DFT results

the aqueous equilibrium [Hf(C6H4O2)(OH)2(H2O)2] + C6H6O2 ⇌ [Hf(C6H4O2)2(H2O)3] + H2O, ligand, in any protonation state: catecholate
functional: ωB97M-V/SMD//B3LYP-D4 with no outer waters
remark: not checked against measurements, and ωB97M-V/SMD's mean absolute error on binding constants is 9.3 log units
log K at 25 °C: 2.7
standard free energy of reaction (ΔG°_r, 25 °C): -15.3 kJ/mol

monoclinic zirconia (P2₁/c, no. 14), La on the Zr site next to Cl on the O site, charge -1, spin 1/2, on the O site with 3 Zr at a mean 2.09 Å, about C1 symmetry, nucleus: O with 4 Zr at 2.11 to 2.38 Å, 2.13 Å from the atom with the most spin
functional: HSE
¹⁷O A-tensor eigenvalue of smallest magnitude: 6.69 MHz
principal component of A(¹⁷O) with the second-largest magnitude: -9.55 MHz
principal component of A(¹⁷O) with the largest absolute value: 10.1 MHz
core-polarization contribution to the ¹⁷O isotropic hyperfine coupling constant: 2.15 MHz

amorphous InGaZnO_x (In/Ga/Zn molar ratio 1/1/2), In atom (bonded to 5 O at 2.07 to 2.19 Å), defect-free, melt-quenched sample 8
functional: LAK on r2SCAN geometries
remark: such values missed their lab check, which had only other elements; a learned potential made the glass
¹¹⁵In quadrupolar coupling constant C_Q: -172 MHz

OH adsorbed on Rh(111) with an F precoverage of 11.9 nm⁻², periodic surface cell of 1.01 square nanometres
functional: optB88-vdW//rev-vdW-DF2
remark: the same calculation in rev-vdW-DF2 missed its lab check on clean surfaces
ΔE_f [H₂O(g)/H₂(g) reference]: 0.29 eV
coverage-induced change in adsorption energy from the clean surface (positive if weaker): 0.33 eV

the reaction Ni(Me-amd)2* + H* → Ni(Me-amd)* + HMe-amd* on Al-terminated Ni2Al3(10-11), HMe-amd: N,N'-dimethylacetamidine, Me-amd: N,N'-dimethylacetamidinate
functional: harmonic transition-state theory on rev-vdW-DF2
remark: this method missed its lab check on barriers; the saddle is only one stage's, and another may be higher; a lower path, on which other bonds change too, may exist; the barrier may be far too high, as the path may not begin at the reactant's lowest pose; DFT didn't follow the whole path
log10 of the forward rate coefficient in s⁻¹ per surface site at 200 °C, for unit coverages of the reactants: -2.9
log10 of the forward rate coefficient in s⁻¹ per surface site at 300 °C, for unit coverages of the reactants: -0.3
log10 of the forward rate coefficient in s⁻¹ per surface site at 400 °C, for unit coverages of the reactants: 1.6
log10(k_rev/s⁻¹) at 300 °C, per site at unit coverages: -3.2

O vacancy with added F near the HfO₂/Si(001) interface, 1.1 Å deep in a-HfO₂ from interface 1 (top (001) surface of Si)
functional: HISS
remark: one site in one model; one charge is only metastable; includes a wider rearrangement of the stack; the same calculation in HSE06 missed its lab check
+1/0 CTL with respect to the VBM of Si: 2.07 eV

regular near-interfacial C-C bond in SiO₂-on-4H-SiC model 4 (polar basal planes), 1.1 Å into the 4H-SiC from interface 1, the Si face, (0001), of 4H-SiC against SiO2, total charge 0, reaction: C-C + H2S → C-SH + H-C
functional: HSE
remark: one path at one site in one model; an end point may not be fully relaxed; the path dips below its end; not checked against measurements
energy of the final state relative to the initial state: 1.37 eV

molybdenum (Mo) (Im-3m, no. 229), Sb on Mo's site at the ⟨100⟩ edge dislocation, Burgers vector b = ⟨100⟩, ξ = ⟨011⟩, glide on (011), linear defect density of 1 per 8.9 Å
functional: GGA-PBEsol
bulk value of the shortest Sb bond length: 2.77 Å
Löwdin charge of Sb in the bulk: 0.05 e